Computed values

We ran HSE06 on Sr substituting for Ba (9-fold site) in Ba3Hf2O7 (I4/mmm) (1 in 6) (remark: doubtful: it includes the strain energy of another functional's geometry) and found that its substitution energy E_sub is 0.09 eV. We ran WC on a Ca substitutional on Nb (3-fold site) in hexagonal perovskite Ba₅Nb₄O₁₅ (substitution level 1/4) (remark: doubtful: it includes the strain energy of another functional's geometry) and found that its substitution energy E_sub is 6.92 eV. We ran PBEsol on an Au substitutional on Si in β-silicon carbide (substitution level 1/27) and found that its substitution energy E_sub is 5.81 eV. We ran GW (G0W0 from r2SCAN) on a (010)-oriented surface of monoclinic SrCa₅O₆ (C2/m, No. 12) (10.3 Å slab) and found that its calculated E_g is 3.83 eV. When a (100)-oriented surface of tetragonal Pb₄SnS₅ (I4/m, No. 87) (9.3 Å slab) is calculated with LDA (remark: doubtful: the cells may differ in a second way, such as a distortion that only some of them made, so their differences needn't come from the stated change), the E_vac − E_VBM is 4.80 eV. We ran HSE12s on monoclinic V₂MoS₆ (C2/m, No. 12) and found that its average DOS within approximately ±0.2 eV of the Fermi level is 0.223 states/eV per atom. We ran r2SCAN+rVV10 on a Co substitutional on Ti in rhombohedral TiGaF₆ (R3̄, No. 148) (substitution level 1/4) (remark: doubtful: the run may have ended in a false, metastable or unconverged electronic or spin state) and found that its substitution energy E_sub is 3.62 eV. We ran vdW-DF2 on monoclinic SnGe₅ (P2₁/m, No. 11) (remark: doubtful: it includes the strain energy of another functional's geometry) and found that its E_f is 0.11 eV/atom.